We ran r²SCAN on Se replacing O (Se$_{\mathrm{O}}$) in orthorhombic Sr$_{3}$GeO (space group Pnma) (1 of 8 replaced) and found that its substitution energy is 3.05 eV.